DFT results

Q: What does r2SCAN meta-GGA give for Al3GaS2Te4 (P1)?
A: The static dielectric constant is 9.2.

Task: estimate the DFT (PBEsol) result for Pt4AgTiCu4 (Pmmm) (-3% biaxial strain in the (100) plane).
Answer: lowest zone-center optical phonon frequency (negative if imaginary) 47.08 cm^-1

Task: estimate the HSEsol result for Sc7GaN8 (I4/mmm).
Answer: theoretical energy band gap 1.05 eV

Q: What does r2SCAN meta-GGA give for CaVZnF6 (P312)?
A: The largest single-site spin moment (m_max) is 2.430 Bohr magnetons.

Q: What does HSE06 hybrid DFT give for CdAl4As4S (R3m, no. 160) ((10-10) biaxial strain, ε = -1%)?
A: The theoretical energy band gap is 2.17 eV.

Q: What does DFT (PBEsol) give for In4AlPAs4 (R3m, no. 160) (uniaxially strained by -3% along [11-20])?
A: The lowest zone-center optical phonon frequency (negative if imaginary) is 31.56 cm^-1.

Task: estimate the r2SCAN+rVV10 result for Cu2HgPbSe2Te2 (Fmm2, no. 42).
Answer: average volume per atom 27.8 Å³ per atom

Q: What does r2SCAN meta-GGA give for Zn4SeS2Te (Cm, no. 8) (uniaxially strained by +1.2% along [100]) (remark: without LO-TO splitting)?
A: The highest-frequency Γ mode without LO–TO splitting is 294 cm^-1.

Q: What does DFT (PBEsol) give for Cu2GeO3 (Imm2, no. 44)?
A: The lowest zone-center optical phonon frequency (negative if imaginary) is -82.43 cm^-1.

Task: estimate the HSE12s result for Co6ZnGaSn4 (P6/mmm, no. 191) (fixed Co6ZnGaGe4 cell).
Answer: theoretical energy band gap 0.00 eV

Task: estimate the DFT-LDA result for ordered InP0.5Sb0.5 (R3m, no. 160) (at 3 gigapascals).
Answer: average volume per atom 27.7 Å³ per atom

Q: What does DFT (PBEsol) give for 3R β-CuCNS?
A: The lowest zone-center optical phonon frequency (negative if imaginary) is 128.9 cm^-1, the mean electronic dielectric constant ε_∞ is 5.052, the n_avg (long-wavelength limit, mean over directions) is 2.248 and the refractive index difference n_e − n_o is 0.579.